{"compound": "Mg2Cd2Sn2Se5S", "space_group": "Cm, monoclinic", "method": "LDA", "remark": "doubtful: it includes the strain energy of another functional's geometry", "MgCdSnS3–MgCdSnSe3 mixing energy (P3m1 endmembers as reference) [meV atom⁻¹]": 2.880}